First-principles data

crystal  case  theory  remark  result
bare α-Al2O3(0001)  C atom (bonded to 3 H and O) of intact adsorbed SiMe3(OMe), coverage 0.73 per nm²  PBEsol ΔSCF on r2SCAN+rVV10 geometries  not checked against measurements; at best metastable, as a reacted form is lower  core-level C 1s binding-energy shift (relative to C bonded to 3 H and O in gaseous SiMe3(OMe)) 0.02 eV
Al(CH₃)₃ + Si(NH₂)₄ → Al(CH₃)₂(NH₂) + Si(CH₃)(NH₂)₃ transition state (gas phase)  singlet path; second reactant: a molecular model of an amino group; surface modeled: silicon nitride  ωB97X-D3(BJ)  -  magnitude of the imaginary frequency 200 cm-1; Al-Si distance (additional bond between the two reactants) 2.83 Å; Al-Si Mayer bond order (additional bond between the two reactants) 0.13; total Hirshfeld charge on the first reactant's atoms -0.10 e